LAK run on W2TiSe6 in P-6m2, #187, fixed W2TiS6 cell finished: calculated bandgap energy = 0.0 eV
DFT-LDA run on Y2ScAlO6 in R-3, #148, +0.8% [0001] uniaxial strain finished: calculated bandgap energy = 4.4 eV
r²SCAN run on SrPdBr6 in R-3, -1% uniaxial strain along [1-100] finished: calculated bandgap energy = 1.0 eV
HSE run on NbCu3Al in Cmcm, #63, +0.75% [001] uniaxial strain finished: calculated bandgap energy = 0.0 eV